sodium disilicate (Na2Si2O5) [P4/mmm], biaxially strained by +1% in the (100) plane, cell otherwise fixed / DFT (PBEsol) / elastic strain energy 1.461 meV/atom / average in-plane stress (tensile positive) 2.363 GPa
SnGeSeTe, two-dimensional (2D) nanosheet / WC (remark: doubtful) / valence band maximum below the vacuum level 4.74 eV
RuPt2NiGe4 [Pm] / PET-OMat-S (machine-learned potential) / GH 52.24 GPa / Young's modulus (Voigt–Reuss–Hill average) 139.9 GPa
Co3AlC [Pm-3m], same cell size and shape as Co3SnC / DFT (PBE) / DOS within ~0.2 eV of EF 0.842 states/eV per atom / near-EF spin polarization 3.79 % / maximum spin magnetic moment on a single atom 0.739 μ_B